Compound & Space group & Functional & Remark & Highest optical phonon frequency at Γ [cm⁻¹] \\
\hline
GeRuSe & Pmn2$_1$ & r2SCAN & without LO-TO splitting & 291 \\